Computed values

pristine monoclinic WO₃(001), etch step *OH + *OH → *O + H2O(g) (H2O forming from OH and a neighbouring OH; once the site has reacted with 2 HBr), in-plane supercell area: 1.08 nm2 by r²SCAN+rVV10 -> O-H distance at the transition state (a bond that the reaction forms) 1.25 Å, O-H distance at the transition state (a bond that the reaction breaks) 1.19 Å, O-W distance at the transition state (a bond that the reaction breaks) 2.01 Å, lower bound on the transition state's imaginary frequency 1137 cm-1